Computed values

DD-PBE0 on HSE06 geometries gives vanadium incorporated on the Ga sublattice in monoclinic Ga2O3 (charge +1, spin 1/2, on the Ga site with 6 O at a mean 2.00 Å, about Cs symmetry, nucleus: Ga with 6 O at 1.93 to 2.08 Å, 3.07 Å from the atom with the most spin, mean of 2 alike) a ⁶⁹Ga quadrupolar coupling constant CQ of 15.4 MHz and a Voronoi atomic spin population ρ of 0.006 electrons.

r2SCAN on HSE06 geometries predicts that Sc incorporated on the Ga sublattice adjacent to Li incorporated on the Ga sublattice (Sc_Ga–Li_Ga) in wurtzite GaN (space group P6_3mc, #186) (charge -1, spin 1/2, about C1 symmetry, nucleus: Ga with 4 N at 1.93 to 1.95 Å, 1.94 Å from the atom with the most spin, the higher in isotropic coupling's size of 2 such) has a ⁶⁹Ga quadrupolar coupling constant CQ of 12.3 MHz and a Voronoi atomic spin population ρ of -0.007 electrons.